{"formula": "corundum (Al₂O₃)", "case": "Al-site Na (Na_Al), -1 charge state, S = 1/2, symmetry close to C1", "xc": "DD-PBE0 on HSE06 geometries", "net spin on all the Al atoms [electrons]": -0.02, "net spin on all the Na atoms [electrons]": 0.01, "net spin on all the O atoms [electrons]": 1.00}
{"formula": "IrSi", "sg": "Pnma", "case": "Si-site Al (Al_Si), chemical-potential range limited by precipitation of the pure elements or by vacancies forming spontaneously, without other compounds as competing phases", "xc": "r²SCAN", "remark": "not checked against measurements", "solution energy (Ir-rich, Al from bulk Al) [eV]": -1.27, "solution energy (Si-rich, Al from bulk Al) [eV]": 0.20}
{"formula": "hydroxylated bixbyite In2O3(111), with 3.4 bridging OH per nm²", "case": "N atom (in C9H17N2Zr; bonded to 2 C and Zr) of the adsorbed product of the step O-H* + ZrCp(NMe2)3 → O-Zr(C5H5)(NMe2)2* + HNMe2, coverage 0.56 per nm²", "xc": "r2SCAN ΔSCF on r2SCAN+rVV10 geometries", "remark": "its lab check passed, but had no case like this; the product may have lower forms", "core-level N 1s binding energy (from the vacuum level of the adsorbate-free surface, calibrated to one measured line) [eV]": 402.55}
{"formula": "AuAl₂", "sg": "Fm3̄m", "case": "Ru diffusing by the vacancy mechanism, substitutional on the Al site, paired with V_Al", "xc": "optB86b-vdW on r2SCAN geometries", "remark": "not checked against measurements; an upper bound; activation energies built on it missed their lab check", "migration barrier (in all three dimensions) [eV]": 2.28, "top of the highest hop in which the guest moves (above the lowest guest-vacancy pair) [eV]": 1.87}
{"formula": "cubic diamond (C)", "case": "As-Be pair (As_C–Be_C), charge +1, atom: C with 3 C at 1.52 to 1.54 Å and 1 As at 1.84 Å, 1.8 Å from the defect", "xc": "PBEsol ΔSCF on r2SCAN geometries", "remark": "such values missed their lab check; one k-point can split like atoms by about 0.3 eV", "core-level C 1s binding-energy shift (relative to the perfect crystal) [eV]": 0.30}
{"formula": "4H-SiC", "sg": "P63mc", "case": "Cl on C's site, 4H polytype, charge +1, Cs symmetry", "xc": "RPBE at r2SCAN's lattice", "remark": "the ground state's spin is unsure", "mean distance from Cl to 3 Si neighbours (for the defect's Cl, 96-site cell, one k-point) [Å]": 2.308}
{"formula": "elementary step MoBr₄* → MoBr₃* + Br* on Zn-covered Mo(110) with 14.3 preadsorbed Zn atoms per nm²", "case": "cell cross-section 1.12 nm^2", "xc": "RPBE//rev-vdW-DF2", "remark": "the clean surface's value is doubtful", "energy of the transition state less that on the clean surface, both relative to the gas [eV]": 3.97}
{"formula": "Si–O bond-breaking reaction of SiF₃-OSn(OH)₃ (a molecular model of tin silicate) with HF and H₃O⁺ acting together in water", "case": "with 3 extra water molecules treated explicitly, 1 mol L⁻¹ preassembled etchant, via an associative pathway", "xc": "ωB97M-V/SMD//B3LYP-D4", "remark": "this method missed its lab check; includes the metal's uptake of water; the metal may hold too few waters; forms with a further bridge, which can be much lower, were left out", "electronic energy of the reactant complex relative to the separated reactants [kJ/mol]": -141.9, "electronic energy of the first transition state relative to the separated reactants (Si-F forms and H transfer) [kJ/mol]": -123.2, "electronic energy of the first intermediate relative to the separated reactants (adduct) [kJ/mol]": -159.6, "electronic energy of the second transition state relative to the separated reactants (H transfer) [kJ/mol]": -133.3, "electronic energy of the second intermediate relative to the separated reactants (adduct) [kJ/mol]": -146.4, "electronic energy of the third transition state relative to the separated reactants (Si-O forms) [kJ/mol]": -134.5}
{"formula": "the reaction Si3H8* → SiH3SiH2SiH2* + H* on Si-terminated PtSi(011) (axes b < a < c) precovered with 3.8 CH2CHCH2 per nm²", "case": "1.58 nm² cell", "xc": "RPBE//rev-vdW-DF2", "remark": "the saddle has no imaginary mode on a rigid slab; the reactant is unbound in this method, so this means little", "activation barrier from the adsorbed reactant [eV]": 1.44}
{"formula": "O vacancy near the interface of SiO₂ on polar GaN surfaces", "case": "6.1 Å into the amorphous SiO2 from interface 1, the Ga face, (0001), of GaN against SiO2, total charge 0, reaction: Si-Si + a free H atom → Si• + H-Si, or a bridge of H", "xc": "r²SCAN", "remark": "one path at one site in one model; a doubtful saddle; no saddle lies above both ends; not checked against measurements", "reverse barrier [eV]": 1.97}
{"formula": "H_i near the Si₃N₄/Al₀.₂₅Ga₀.₇₅N interface, both polar faces of Al₀.₂₅Ga₀.₇₅N", "case": "N-face Al₀.₂₅Ga₀.₇₅N(0001̄)/a-Si₃N₄ interface 2, 5.7 Å inside the Si₃N₄, first shell of 1 N for defect charge +1 and 1 Si for -1", "xc": "TASK", "remark": "one site in one model; its rebonding leaves an atom further out short of a bond; the defect moves or rebonds away from this site; the H stays a proton, with its electrons on the stack's own atoms; its depth differs with its charge; the same calculation in HSE06 missed its lab check", "effective correlation energy U (charge 0) [eV]": -4.06}
{"formula": "clean GaAs(110)", "case": "surface Ga atom (bonded to 3 As, and to Cl of the adsorbate; 0.3 Å below the adsorbate-free surface's top heavy atom) beside reacted Si2Cl6 (split into Cl5Si2 (on As) and Cl (on Ga)), surface coverage 0.74 nm⁻²", "xc": "PBEsol ΔSCF on r2SCAN+rVV10 geometries", "remark": "its lab check passed, but had no case like this; its calibration, in a metal, may not carry over; other products may be lower", "core-level Ga 2p3/2 binding energy (from the vacuum level of the adsorbate-free surface, calibrated to one measured line) [eV]": 1121.79}
{"formula": "fluorine-on-oxygen substitutional defect in InGaZnO₄ (amorphous, 3 K/ps cooling)", "case": "O site, original bond lengths Zn–O 1.96 Å, Ga–O 2.02 Å, In–O 2.19 and 2.26 Å", "xc": "DD-PBE0", "remark": "a learned potential made the glass; not checked against measurements; one site in one model", "Fermi level, counted upwards from the conduction band minimum, at which the ion takes two electrons and parts into a neutral O vacancy and a distant ion (charge +1) [eV]": 0.31}
{"formula": "hexagonal La2O3", "sg": "P-3m1", "case": "Zr on La's site next to interstitial O, in its lowest form at each charge", "xc": "DD-r2SCAN", "remark": "not checked against measurements", "transition level above valence band (+1/-1) [eV]": 2.31, "pressure coefficient of the transition level's height above the valence band (+1/-1) [meV/GPa]": 14, "pressure coefficient of the transition level's depth below the conduction band (+1/-1) [meV/GPa]": -11}
{"formula": "amorphous phase of In-Ga-Zn-O with 1:3:2 cation stoichiometry", "case": "H atom (neighbours Ga at 1.61 Å (which has 3 O), Zn at 1.84 Å (4 O); nearest O at 2.51 and 2.65 Å) at an O vacancy holding one H (charge +1; as H on metal; the missing O was bonded to 2 Ga and 2 Zn; nearest metals Zn at 1.7 Å, Ga at 1.9 Å, Ga at 2.3 Å, Zn at 2.4 Å and Ga at 3.4 Å)", "xc": "LAK on r2SCAN geometries", "remark": "such values missed their lab check, which had only other elements; a learned potential made the glass", "quadrupole coupling C_Q of ²H [MHz]": 0.074, "field-gradient asymmetry η": 0.29}
{"formula": "amorphous phase of In-Ga-Zn-O with 2:1:2 cation stoichiometry", "case": "O atom (bonded to 1 In, 1 Ga and 1 Zn; 3.51 Å from the defect) at an O vacancy (charge 0; the missing O was bonded to 1 Ga and 3 Zn; nearest metals Zn at 1.2 Å, Ga at 1.9 Å, Zn at 2.3 Å, Zn at 2.6 Å and Zn at 3.6 Å)", "xc": "r²SCAN", "remark": "such values missed their lab check; a learned potential made the glass", "quadrupole coupling C_Q of ¹⁷O [MHz]": 5.37, "field-gradient asymmetry η": 0.39}
{"formula": "antipolar orthorhombic (Pbca) HfO2 with Si on 3.12% of the cation sites and Sn on 3.12% of the cation sites", "case": "stress-free, one quasi-random Hf30SiSnO64 cell", "xc": "HSE06 on r2SCAN+rVV10 geometries", "remark": "not checked against measurements", "highest filled level relative to the polar Pca21 phase's (aligned at the anions) [eV]": 0.11, "lowest empty level relative to the polar Pca21 phase's (aligned at the anions) [eV]": -0.04}
{"formula": "reaction TiCpCl3* → Ti(cyclo[CCHCHCHCH])Cl3* + H* on Si-terminated C54-TiSi2(111) precovered with 13.9 H per nm²", "case": "cell cross-section 1.36 nm^2", "xc": "RPBE//rev-vdW-DF2", "remark": "the surface itself rearranges; the layer rearranges into a higher form than its reference, and a lower one may exist; may include a further rebuilding of the surface; no saddle was found on the path", "energy of the proposed path's top relative to the gas-phase reactant [eV]": 2.11, "energy of the proposed path's top less that on the clean surface, both relative to the gas [eV]": 0.38}
{"formula": "oxidation of the Si–Ge bond in the SiGe cluster model SiH₂(GeH₃)-GeH₃ by HO₂⁻ in water", "case": "no further explicit waters, etchant at 1 mol/L, an alternative to the lowest path found, multistep oxidation", "xc": "ωB97M-V/C-PCM//B3LYP-D4", "remark": "this method missed its lab check; rough, as a constrained structure stands in for a saddle; with so few waters the barrier may be far off; ωB97M-V's barriers for Ge and SiGe are far above those from measured etch rates", "Gibbs energy barrier at 25 °C (largest rise from the reactants or any minimum reached first) [kJ/mol]": 45.7}
{"formula": "RhAl", "sg": "Pm-3m", "case": "Au migration by the vacancy mechanism, on Al's site, paired with a vacancy of Al", "xc": "RPBE on r2SCAN geometries", "remark": "the same calculation in r2SCAN missed its lab check", "activation energy of diffusion at a fixed vacancy concentration [eV]": 2.44}
{"formula": "bare (110) surface of rutile TiO₂", "case": "C atom (in C6H14N; bonded to H, N and 2 C; one of 2 alike) of the adsorbed product of the step SiH3(NiPr2) → SiH3* + NiPr2*, surface coverage 0.87 nm⁻²", "xc": "r2SCAN on r2SCAN+rVV10 geometries", "remark": "the product may have lower forms", "Bader charge of C (ground state) [e]": 0.37, "Bader charge of C (with the core hole, counting its charge) [e]": -0.72, "adsorbate's gain of Bader electrons with the core hole (which overstates the charge transfer)": 0.25}
{"formula": "shorted TiN/KNbO₃/TiN ferroelectric capacitor (tetragonal P4mm film, all layers (001)-oriented)", "case": "16 cation planes thick, ending in NbO2 below and KO above, rock-salt TiN strained to fit the film, started as one domain, polarized away from the top interface", "xc": "PBEsol on r2SCAN+rVV10 geometries", "remark": "not checked against measurements; the electrode is strained by up to 6.0%; sensitive to the k-mesh; carriers spilled into the film in r2SCAN+rVV10, so barriers and fields reflect a pinned band edge, not the interface", "out-of-plane electric field in the film (negative if it opposes the polarization) [MV/cm]": 0.3}
{"formula": "the reaction HCHO* → HCO* + H* on Rh(111) precovered with 11.9 F per nm²", "case": "1.01 nm² cell", "xc": "harmonic transition-state theory on rev-vdW-DF2", "remark": "this method missed its lab check on clean surfaces' barriers; the barrier may be too high, as the path starts above the reactants' lowest state; any barrier to entering the layer is left out; only an estimate, as no saddle converged", "log10 of the reaction probability per collision from the gas (300 °C, if the layer doesn't block it)": -4.6}
{"formula": "zinc-blende Si₀.₅Ge₀.₅", "case": "C-H pair (C_Si–Hᵢ), chemically ordered alloy, total spin moment of 0 μ_B in the +1 charge state and 1 μ_B in the 0 charge state", "xc": "HSE", "remark": "the same atoms are lower as another defect", "transition level above valence band (+1/0) [eV]": 0.17, "transition level below conduction band (+1/0) [eV]": 0.92}
{"formula": "rock salt AlN with B on 8.33% of the cation sites and Y on 8.33% of the cation sites", "case": "stress-free, one quasi-random Al40B4Y4N48 cell", "xc": "GGA-PBEsol", "remark": "not checked against measurements", "lattice constant a [Å]": 4.155}
{"formula": "homogeneous gas-phase ligand exchange Hf(N(CH₃)₂)4 + BCl₃ → Hf(N(CH₃)₂)3Cl + BCl₂N(CH₃)₂", "xc": "ωB97X-D3(BJ)", "Hf-Cl distance (new bond in the first product) [Å]": 2.41, "Hf-Cl Mayer bond order (new bond in the first product)": 1.01, "Hirshfeld charge on the Hf in the first product [e]": 0.65, "B-N distance (new bond in the second product) [Å]": 1.39, "B-N Mayer bond order (new bond in the second product)": 1.48, "Hirshfeld charge on the B in the second product [e]": 0.16}
{"formula": "gaseous Ge(NMe2)", "case": "name: (dimethylamido)germanium", "xc": "binary-encounter-Bethe (BEB) theory on G0W0 levels//ωB97X-D3(BJ)", "remark": "not checked against measurements", "total electron-impact ionization cross section at 8 eV [Å²]": 0.405, "total electron-impact ionization cross section at 10 eV [Å²]": 1.09, "total electron-impact ionization cross section at 12 eV [Å²]": 2.01, "total electron-impact ionization cross section at 15 eV [Å²]": 3.44, "total electron-impact ionization cross section at 20 eV [Å²]": 6.22, "total electron-impact ionization cross section at 30 eV [Å²]": 9.92}
{"formula": "β-Si3N4(0001) with 6.0 Si-H and 6.0 NH per nm²", "case": "one impact of a neutral 25 eV Ar atom, incident along the normal, aimed at a point 0.1 Å from the highest Si atom, on a line that passes 0.90 Å from H 1.0 Å above the top and 0.10 Å from Si 0.1 Å below the top, slab at 0 K, at the moment of the greatest force on the projectile", "xc": "r2SCAN+rVV10 on r2SCAN geometries", "remark": "not checked against measurements; one trajectory, not a mean", "potential energy (relative to the slab at rest and the projectile far away) [eV]": 14.47}
{"formula": "monoclinic ZrO₂", "case": "Ge-Sc pair (Ge_Zr–Sc_Zr), charge 0, spin 1/2, about C1 symmetry, nucleus: Zr with 7 O at 2.08 to 2.22 Å, 3.17 Å from the atom with the most spin", "xc": "PBEsol on HSE06 geometries", "remark": "a lower, rearranged state exists", "quadrupole coupling eQVzz/h of ⁹¹Zr [MHz]": -24.8, "net spin on the atom (in its Voronoi cell) [electrons]": -0.004}
{"formula": "prereaction complex for the ligand exchange SiH₂(OCH₃)₂(g) + BH₃(g) → SiH₃OCH₃(g) + BH₂OCH₃(g)", "case": "S = 0", "xc": "ωB97X-D3(BJ)", "Si-O distance (bond that the reaction breaks) [Å]": 1.69, "Si-O Mayer bond order (bond that the reaction breaks)": 0.90, "B-H distance (bond that the reaction breaks) [Å]": 1.22, "B-H Mayer bond order (bond that the reaction breaks)": 0.92, "Si-H distance (bond that the reaction forms) [Å]": 2.64, "Si-H Mayer bond order (bond that the reaction forms)": 0.05}
{"formula": "interstitial H in amorphous In-Zn oxide (In:Zn = 2:1)", "case": "168-atom sample no. 4", "xc": "HSE06 + transition-state theory with r2SCAN prefactors", "remark": "a learned potential made the glass; the activation energy is too high, to judge by measurements", "log10 of the defect's diffusivity in cm²/s (charge +1, at 100 °C)": -17.5, "log10 of the defect's diffusivity in cm²/s (charge +1, at 200 °C)": -14.2, "log10 of the defect's diffusivity in cm²/s (charge +1, at 300 °C)": -12.1, "log10 of the defect's diffusivity in cm²/s (charge +1, at 400 °C)": -10.7}
{"formula": "AlN", "case": "Ga-vacancy pair (Ga_Al–V_Al), total magnetic moment 3 μB for q = 0 and 2 μB for q = -1", "xc": "HISS", "remark": "from an extrapolated curve; such barriers missed their lab check, and real ones can be far lower", "classical capture barrier from the configuration-coordinate curves (hole capture at charge -1) [eV]": 1.15}